{"formula": "intermetallic MoIr₃Mn₂", "sg": "C2/m", "xc": "DFT-PBEsol", "remark": "not the ground state", "softest optical mode frequency at q = 0 (negative if unstable) [cm^-1]": 100.7}
{"formula": "InAlTe₂ (indium aluminum telluride)", "sg": "Cm", "case": "[100] axis strained uniaxially by -1.5%", "xc": "DFT-HSE06", "lattice parameter along the a axis [Å]": 6.794, "unit-cell parameter b [Å]": 12.78, "c [Å]": 6.870, "ρ [g cm⁻³]": 5.085, "avg. NN distance rNN [Å]": 2.762, "shortest In nearest-neighbour distance [Å]": 3.232}
{"formula": "Pb₂SnHg₂Se₅ (lead tin mercury selenide)", "sg": "I4mm", "xc": "DFT-r2SCAN", "formation enthalpy [eV atom⁻¹]": -0.4}
{"formula": "SrLaAg₂Si₂ (strontium lanthanum silver silicide)", "sg": "Pmma", "xc": "DFT-r2SCAN", "mean atomic volume [Å^3/atom]": 24}